* ZrPd2Zn2 [P4/mbm], (100) surface, 11.0 Å slab: BEEF-vdW (remark: doubtful: it includes the strain energy of another functional's geometry) surface energy γ 1.50 J/m2
* PtS2 [R-3m], sheet, 1 layer: rev-vdW-DF2 cleaving energy 0.35 J/m2
* ZrI2, neutral iodine vacancy defect (site 2 of 2) in a sheet, cell size N_atoms = 36: vdW-DF2 EA 4.05 eV
* MgInSnBi [P4mm], (110) surface, 7.3 Å slab: r²SCAN calculated electronic band gap 0.00 eV
* BaPbAl4S8 [P422]: LDA (remark: doubtful: it includes the strain energy of another functional's geometry) energy relative to the composition-weighted average of BaAl2S4 and PbAl2S4 in their P4/nbm forms 4.645 meV/atom
* Y8AuGe5 [I-4]: HSE DOS within ~0.4 eV of E_F 0.395 states/eV per atom
* CoNi3GeSi3 [R3]: GGA-PBEsol average volume per atom 11.3 Å^3/atom
* Pt6AuIn [P4/mmm], gallium substitutional on platinum (next to 4 Au and 8 Pt), 1-in-24 replacement: WC DOS within ~0.4 eV of E_F 0.847 states/eV per atom